Simulation summary

formula & symmetry & system & theory & remark & result \\
\hline
Pb3HfZr2O9 & Cmmm & - & DFT-PBE & doubtful & conduction-band effective mass 0.30 m0 \\
W5Si3 & I4/mcm & +1% uniaxial strain along [001] & DFT-PBEsol & - & electronic DOS in a window of about ±0.4 eV centered on the Fermi energy 0.568 states/eV per atom; E(ε) − E(0) 1.462 meV atom⁻¹; applied uniaxial stress (σ > 0 for tension) 3.265 GPa \\
ordered Mo$_{0.25}$W$_{0.75}$S$_{0.5}$Se$_{1.5}$ & Pm & - & PBE+D3(BJ) & - & volumetric mass density 8.572 g/cm3; avg. NN distance r$_{NN}$ 2.490 Å; a-axis lattice constant 5.619 Å; lattice parameter b 3.244 Å; cell length c 12.60 Å; conventional unit-cell parameter β 90.01 ° \\
Pb$_2$Se$_3$Sn & P$\bar{3}$m1 & - & PET-OMat-S (machine-learned potential) & - & bulk modulus K 45 GPa \\
ordered W$_{0.125}$Mo$_{0.875}$N & P3m1 & -0.5% biaxial strain in the (0001) plane & MACE-MPA-0 (machine-learned potential) & doubtful & E(ε) − E(0) 1.087 meV atom⁻¹; mean in-plane stress (negative in compression) -3.884 GPa \\
BrCGa & P$\bar{3}$m1 & - & rev-vdW-DF2 & - & volumetric mass density 5.197 g/cm3; avg. NN distance r$_{NN}$ 2.077 Å; a-axis lattice constant 3.422 Å; cell length c 10.19 Å; mean Br-site bond distance (CN = 3) 2.688 Å \\
Bi$_2$GaTl & P4/mmm & at 3 GPa & revPBE & doubtful & electronic DOS in a window of about ±0.2 eV centered on the Fermi energy 0.448 states/eV per atom \\
Bi$_2$Cd & I4/mmm & on the lattice of Bi2Pd & PBE+D3(BJ) & without LO-TO splitting & maximum zone-center phonon frequency (no LO-TO splitting) 131 cm-1 \\